Crystal; Case; Method; Remark; Al 2p3/2 BE shift from the substrate signal [eV]; Initial-state Al 2p3/2 chemical shift referenced to the substrate signal [eV]; Screening component of the substrate-referenced aluminum 2p3/2 binding-energy shift [eV]
hydroxylated α-Al2O3 (0001) facet with bridge-bonded OH at a surface concentration of 15.3/nm²; "surface Al atom (bonded to 5 O; 1.3 Å below the adsorbate-free surface's top heavy atom) beside intact adsorbed SnBr4, adsorbed at an areal density of 0.73/nm²"; r²SCAN ΔSCF on r²SCAN+rVV10 geometries; "its lab check passed, but had no case like this; a bond of the surface opens"; 0.49; 0.36; 0.13